Crystal & Symmetry & Functional & V/N [Å3/atom] \\
\hline
Tl$_{2}$WO$_{6}$ & #13 & HSE06 & 13.2 \\